{"compound": "gallium tantalate (GaTaO4)", "space_group": "F-43m", "method": "TM", "remark": "doubtful", "hole mass (harmonic mean over directions) [m_e]": 3.447}
{"compound": "RbKS", "space_group": "P42/mmc", "method": "r2SCAN+rVV10", "hole mass (harmonic mean over directions) [m_e]": 2.663}
{"compound": "AlGaAsSb", "space_group": "P3m1", "method": "r²SCAN", "hole mass (harmonic mean over directions) [m_e]": 0.167}
{"compound": "Zn2Ge2P3Sb", "space_group": "C2", "method": "r²SCAN", "hole mass (harmonic mean over directions) [m_e]": 0.184}
{"compound": "Al2Ga2P2AsSb", "space_group": "Pmm2", "method": "MN15-L", "remark": "doubtful", "hole mass (harmonic mean over directions) [m_e]": 0.359}
{"compound": "Li2NaRbSe2", "space_group": "P4mm", "method": "TASK", "remark": "doubtful", "hole mass (harmonic mean over directions) [m_e]": 1.116}
{"compound": "MgAg2SiSe4", "space_group": "I-42m", "method": "PBEsol+D3(BJ)-ATM", "remark": "doubtful", "hole mass (harmonic mean over directions) [m_e]": 0.288}
{"compound": "InAl3S2Se4", "space_group": "P1", "method": "LDA", "hole mass (harmonic mean over directions) [m_e]": 0.556, "energy of mixing from Al2SSe2 and In2SSe2 in the Cc structure [meV/atom]": 0.765}
{"compound": "Cs2CN2", "space_group": "C2/m", "method": "r²SCAN", "remark": "doubtful", "hole mass (harmonic mean over directions) [m_e]": 1.892}
{"compound": "Bi2Mg2NaCs", "space_group": "P4mm", "method": "GGA-PBEsol", "remark": "doubtful: the gap is so narrow that the bands may be inverted", "hole mass (harmonic mean over directions) [m_e]": 0.365}
{"compound": "La4Ba3O9", "space_group": "R-3", "method": "r2SCAN+rVV10", "hole mass (harmonic mean over directions) [m_e]": 1.866}
{"compound": "AuCuC8N6", "space_group": "Cm", "method": "LDA", "remark": "doubtful", "hole mass (harmonic mean over directions) [m_e]": 2.436}
{"compound": "Hf2LiN3", "space_group": "P-3m1", "method": "LDA", "hole mass (harmonic mean over directions) [m_e]": 0.738}
{"compound": "ordered SnS1.25Se0.75", "space_group": "Pm", "method": "LDA", "hole mass (harmonic mean over directions) [m_e]": 0.599}
{"compound": "ScAcK2Se4", "space_group": "P2/m", "method": "GGA-PBEsol", "hole mass (harmonic mean over directions) [m_e]": 0.452, "shear modulus (Hill average) [GPa]": 21.98, "Young's modulus (Hill average) [GPa]": 55.01, "Poisson's ratio (Hill average)": 0.252, "longitudinal speed of sound in a polycrystal [km/s]": 3.762}
{"compound": "Lu4TeS5", "space_group": "Pm", "method": "r²SCAN", "hole mass (harmonic mean over directions) [m_e]": 0.629, "highest zone-centre vibration of the computed cell [cm⁻¹]": 319.8, "energy of mixing from Lu2Te3 and Lu2S3 in the P21/m structure [meV/atom]": 20.08}